With r²SCAN+rVV10, we obtain for I41/amd TiO2 (anatase) as a freestanding (101) slab 4 cation layers thick (2×1 supercell, 2 H2O adsorbed on each surface per 39 Å² cell) (remark: not checked against measurements) a σ_surf along the 7.55 Å cell vector (tension-positive convention) of 2.53 N/m, a tension-positive surface stress at right angles to the cell's 7.55 Å side of 2.71 N/m and an absolute value of the shear surface stress τ_xy with x parallel to the 7.55 Å lattice vector of 0.16 N/m.